monoclinic Ni2As2O7 (C2/m) (at 15 GPa) was studied in r2SCAN, where its lowest q = 0 optical phonon frequency ν_opt (minus sign if imaginary) equals -140.5 1/cm. monoclinic Ca2Si3O8 (C2/m) was studied in PBEsol, where its lowest q = 0 optical phonon frequency ν_opt (minus sign if imaginary) equals 151.1 1/cm, its average ε∞ equals 3.306 and its long-wavelength index of refraction (isotropic average) equals 1.818. Within PBEsol, B3 AlSb ((110) plane strained biaxially by +1.5%, remaining dimensions unchanged) is found to have a lowest q = 0 optical phonon frequency ν_opt (minus sign if imaginary) of 299.5 1/cm. Within PET-OMAD-S+D3(BJ) (machine-learned potential), tetragonal Sr3Al2O6 (I4/mmm) is found to have a lowest q = 0 optical phonon frequency ν_opt (minus sign if imaginary) of 98.62 1/cm, an isotropic average of the lattice thermal conductivity tensor at 300 K of 8.969 W/m·K, a phonon thermal conductivity perpendicular to the c-axis at 300 K of 10.37 W/m·K, a c-axis lattice thermal conductivity at 300 K of 6.175 W/m·K and an orientation-averaged phonon thermal conductivity at 300 K for isotopically pure material of 8.999 W/m·K. triclinic Cd2Mg3ZnS6 (P1) was studied in PBEsol, where its lowest q = 0 optical phonon frequency ν_opt (minus sign if imaginary) equals 53.13 1/cm, its average ε∞ equals 5.053 and its long-wavelength index of refraction (isotropic average) equals 2.248. CsScSeTe (R3m) was studied in PBEsol, where its lowest q = 0 optical phonon frequency ν_opt (minus sign if imaginary) equals 55.88 1/cm, its isotropic average of the lattice thermal conductivity tensor at 300 K equals 1.935 W/m·K, its phonon thermal conductivity perpendicular to the c-axis at 300 K equals 2.195 W/m·K, its c-axis lattice thermal conductivity at 300 K equals 1.414 W/m·K and its orientation-averaged phonon thermal conductivity at 300 K for isotopically pure material equals 1.945 W/m·K. trigonal Rh2CuAl2 (P3m1) was studied in PET-OMat-S (machine-learned potential), where its lowest q = 0 optical phonon frequency ν_opt (minus sign if imaginary) equals 141.1 1/cm. Rb3LuCl6 (R-3) was studied in HISS, where its lowest q = 0 optical phonon frequency ν_opt (minus sign if imaginary) equals 48.47 1/cm. Within PET-OMat-S (machine-learned potential), tetragonal Sc4IrAu (P4/mmm) (at the lattice parameters of Ti4IrAu) is found to have a lowest q = 0 optical phonon frequency ν_opt (minus sign if imaginary) of 74.81 1/cm. dehydroxylated pyrophyllite (Al2Si4O11) (P-1) was studied in r2SCAN+D3(BJ), where its lowest q = 0 optical phonon frequency ν_opt (minus sign if imaginary) equals 80.70 1/cm. Within PBEsol, rhombohedral Hg4CdSeTe4 (R3m) (+1.2% [11-20]/[0001] shear strain) is found to have a lowest q = 0 optical phonon frequency ν_opt (minus sign if imaginary) of 15.96 1/cm. Within PET-OMat-S (machine-learned potential), Nb2Cr3Mo (R-3m) (+1% biaxial strain in the (0001) plane) is found to have a lowest q = 0 optical phonon frequency ν_opt (minus sign if imaginary) of 153.0 1/cm. tetragonal Sr2Rh2GeSi (P4mm) was studied in PET-OMat-S (machine-learned potential), where its lowest q = 0 optical phonon frequency ν_opt (minus sign if imaginary) equals 94.72 1/cm. chalcopyrite CdSiAs2 (+3% [110]/[001] shear strain) was studied in PBEsol, where its lowest q = 0 optical phonon frequency ν_opt (minus sign if imaginary) equals 44.67 1/cm. wurtzite GaAs (P63mc) (+4.5% shear strain between [0001] and [11-20]) was studied in LDA, where its lowest q = 0 optical phonon frequency ν_opt (minus sign if imaginary) equals 53.69 1/cm. Within EAM (force field), cubic Ta3Pd (Pm-3n) is found to have a lowest q = 0 optical phonon frequency ν_opt (minus sign if imaginary) of 74.79 1/cm.